Calculated properties

crystal; symmetry; theory; calculated minimum vertical gap between the valence and conduction bands [eV]; calculated band gap including spin-orbit coupling [eV]
sodium calcium protactinium sulfide (Na₃Ca₂PaS₆); C2/m; r2SCAN meta-GGA; 2.42; 2.29